First-principles data

Formula; Symmetry; Functional; Result
WSn₂BaO₆; R3̄; r2SCAN meta-GGA; enthalpy of formation -2.0 eV per atom
MgTaN2; R-3m; r2SCAN meta-GGA; "G-modulus 165 GPa; Young's modulus 401 GPa"
Nb₃InTe₂I₆; P3m1; HSE06 hybrid DFT; computed minimum vertical gap between the valence and conduction bands 0.96 eV
WMgHoLiN₄; P2₁/c; r2SCAN meta-GGA; volume 13 Å^3/atom
TaMg₂N₃; Cmc2₁; r2SCAN meta-GGA; "highest piezoelectric coupling k² for thickness-longitudinal vibration 15.4 %; maximum longitudinal piezoelectric coefficient d33 24.5 pC/N; maximum longitudinal piezoelectric stress coefficient 1.56 C/m²; max. clamped-film piezoelectric constant e31,f 1.74 C/m²; g33,max 174.5 mV m/N; maximum energy harvesting figure of merit e31,f²/ε 27.5 GPa"
Ni3O4; C2/m; r2SCAN+U; magnetic moment 0.0 μB per atom
Mn₂NiCdO₆; R3; r2SCANh; volume 10 Å^3/atom
Mn₄RbO₈; Cm; r2SCAN meta-GGA; "G-modulus 55 GPa; Young's modulus 146 GPa"